Computed values

We ran RPBE//rev-vdW-DF2 on the dissociation of adsorbed CH3OH into adsorbed CH2OH and H on Cl-precovered Mo(110) (8.9 Cl atoms per nm²) (simulation cell of 1.12 nm² in the surface plane) (remark: not checked against measurements; the layer rearranges into a higher form than its reference, and a lower one may exist) and found that its Δ_rE for separately adsorbed species is 2.05 eV. When the reaction Ni(acac)2* → Ni(CH3C(O)CHC(CH2)O)(acac)* + H* on Al-terminated Ni2Al3(10-11) (acac: acetylacetonate) is calculated with rev-vdW-DF2 (remark: this method puts whole depositions too far uphill), the Δ_rE for separately adsorbed species is -0.09 eV. We ran RPBE//rev-vdW-DF2 on Al(N(CH3)2)(ads) + H(ads) → Al(ads) + HN(CH3)2(ads) on NiAl(100) (Al termination) (remark: this method puts whole depositions too far uphill) and found that its Δ_rE for separately adsorbed species is -0.02 eV. We ran optB88-vdW//rev-vdW-DF2 on the formation of CH* and adsorbed atomic carbon from CHC* on iridium (111) precovered with N at an areal density of 5.8 at./nm² (simulation cell of 1.03 nm² in the surface plane) (remark: not checked against measurements; the layer rearranges into a higher form than its reference, and a lower one may exist) and found that its Δ_rE for separately adsorbed species is 0.12 eV. When the reaction cyclo[C(CO)CHCHCHCH]* → cyclo[CCHCHCHCH]* + CO* on Rh(100) is calculated with r2SCAN+rVV10//rev-vdW-DF2 (remark: not checked against measurements), the Δ_rE for separately adsorbed species is -0.20 eV. When the reaction AlH3I* → AlH2I* + H* on Al/Cu-terminated η2-CuAl(001) (axes b < c < a) is calculated with rev-vdW-DF2 (remark: this method puts whole depositions too far uphill), the Δ_rE for separately adsorbed species is 0.24 eV. When the reaction Ru(chd)(CO)3* → Ru(chd)(CO)2* + CO* on Al/Ru-terminated RuAl(110) (chd: 1,3-cyclohexadiene) is calculated with RPBE//rev-vdW-DF2 (remark: this method puts whole depositions too far uphill), the Δ_rE for separately adsorbed species is -1.03 eV. We ran rev-vdW-DF2 on the elementary step *SiClF → *SiF + *Cl on tetragonal-phase MoSi2(110) with mixed Mo/Si termination (remark: not checked against measurements) and found that its Δ_rE for separately adsorbed species is -0.18 eV. When the reaction Si-O + HCl → Si-Cl + H-O of one molecule with one Si-O bond in borosilicate glass with an atomic ratio B:Si = 4:15 (modeled as Si30B8O72) (lowest-lying among such bonds considered) is calculated with r2SCAN on r2SCAN+rVV10 geometries (remark: the same calculation in r2SCAN+rVV10 missed its lab check on reaction energies; the glass is a bond-switching model), the net reaction energy E_rxn (reference: molecule in vacuum and empty glass matrix, negative values favorable) is -0.10 eV. We ran r2SCAN+rVV10 on the reaction O-H* + TaCl5 → O-TaCl4* + HCl (first ligand exchange) on hydroxylated monoclinic ZrO2(-111), with 4.5 bridging OH per nm² (1.33 nm² cell) (remark: not checked against measurements) and found that its reaction energy ΔE, separated reactants → separated products is -2.45 eV and its reaction energy from separated reactants to separated products, best site found is -2.63 eV. We ran optB88-vdW//rev-vdW-DF2 on splitting of chemisorbed PF2 into adsorbed PF and a fluorine adatom on Si-terminated Mo5Si3(110) (remark: not checked against measurements) and found that its Δ_rE for separately adsorbed species is -0.08 eV. We ran RPBE//r2SCAN+rVV10 on the etch step F2(g) → F (on a further Si) + F (on the site's neighbour Si), with the surface's P-Si and Si-Si parted (the first reaction of F2 near the Si-Si back bond of (*Si)2(*SiF)SiF; doped with P; P in place of a subsurface Si, two bonds from the site) on Si(100)-(2×1), with one F on each dimer atom (1.18 nm² cell) (remark: not checked against measurements; a state is metallic, and so sensitive to the k-mesh; for very heavy doping, and the dopant's effect is uncertain by about 0.1 eV) and found that its reaction energy ΔE_r (product relative to isolated reactants) is -6.24 eV. When the etch step (*NH)(*O)SiF2 + HCl(g) → (*NH)SiClF2 + *OH (HCl breaking the Si-O back bond; once the site has reacted with 1 HF) on amorphous Si2N2O with 1.7 NH2, 3.4 OH and 3.4 NH per nm² (at the Si that starts bonded to F at 1.58, F at 1.60, O at 1.62 and N at 1.68 Å, whose 1.62 Å bond breaks, 1.18 nm² cell) is calculated with HSE06-D3(BJ)//r2SCAN+rVV10 (remark: not checked against measurements; its edge-sharing tetrahedra may be unusually reactive; one patch of a glass that a learned potential made; one site of one small amorphous model; the surface is metastable, as it has a lower form), the reaction energy ΔE_r (product relative to isolated reactants) is 0.07 eV. When the reaction Nb-O + CH3OH → Nb-OCH3 + H-O of one molecule with one Nb-O bond in Nb2O5 (amorphous) (at a typical Nb–O–Nb linkage of 110°, breaking bond 2.05 Å, target Nb bonded to 7 O, leaving O to 2 Nb) is calculated with r2SCAN+rVV10 (remark: this method missed its lab check on reaction energies; a learned potential made the glass; other bonds change too; the search is unsure in glasses with a metal; the attacked bond doesn't fully break), the net reaction energy E_rxn (reference: molecule in vacuum and empty glass matrix, negative values favorable) is 0.04 eV. When the reaction PCH3* → CH3* + P* on Al/Cu-terminated θ-CuAl2(101) is calculated with optB88-vdW//rev-vdW-DF2 (remark: not checked against measurements), the Δ_rE for separately adsorbed species is -0.13 eV. We ran RPBE//r2SCAN+rVV10 on the reaction In (adatom) + Ge (top layer) → In (top layer) + Ge (adatom) (an adatom's exchange into the top layer) on adsorbate-free Ge(001)-(2×1) (2.56 nm² slab cell) (remark: not checked against measurements) and found that its ΔE_rxn is 0.54 eV.